When a free-standing (101) film of 12 cation layers cut from polar orthorhombic (Pca21) HfO2 (polar axis c, with 1 × (OH⁻ added on the positive face and H⁺ added on the negative face) per 36 Å² cell) is calculated with one-shot HSE06 on r²SCAN+rVV10 orbitals and geometries (remark: not checked against measurements; sensitive to the arrangement of H), the ionization energy shift with respect to the bare film (referenced to the bulk band edge, average of both faces) is -0.56 eV.